Calculated properties

With RPBE, we obtain for Sc segregated at the Σ5 (210)[001] symmetric tilt grain boundary in fcc Ir (one solute atom per 0.83 nm²) (remark: the same calculation in r2SCAN missed its lab check) an E_seg,min (from a bulk Ir substitutional site, negative if bound) of -0.80 eV. Calculations on aluminum at the coincidence-lattice interface of iridium (111) with the titanium-terminated (111) face of TiN (one solute atom per 1.02 nm², matched at 16:13 surface cells, rotated by 13.9°, TiN strained by 0.8% and 0.8%) with RPBE (remark: not checked against measurements; an idealized interface, with no sites tried inside the TiN) yield an E_seg,min (from a bulk Ir substitutional site, negative if bound) of -0.05 eV. Calculations on F segregant at the O-terminated Ir(111)/SiO2(0001) coincidence interface (SiO2 as α-quartz) (one solute atom per 0.83 nm², matched at 13:4 surface cells, rotated by 13.9°, SiO2 strained by -0.4% and -0.4%) with PBEsol (remark: not checked against measurements; an idealized interface, with no sites tried inside the SiO2; the partner has distorted; a lower, rearranged form isn't counted) yield an E_seg,min (from a bulk Ir substitutional site, negative if bound) of -4.10 eV.